Computed values

Crystal  Symmetry  Case  Functional  Remark  Transition level ε(0/2-) measured from the VBM [eV]  Pressure coefficient of the (0/-2) transition level relative to the valence band maximum [meV/GPa]  d(EC − ET)/dp, 0/-2 level [meV/GPa]
wurtzite beryllium oxide  P6_3mc  Li(Be)-F(O) associate, most favourable atomic arrangement for each defect charge  DD-r2SCAN  the pair may not be bound; not checked against measurements  10.00  30  21